Simulation summary

formula  symmetry  functional  remark  energy of mixing from GaBiV2O8 and AlBiV2O8 in the P-1 structure [meV/atom]
triclinic AlGaBi₂V₄O₁₆  #1  WC  doubtful: it includes the strain energy of another functional's geometry  0.579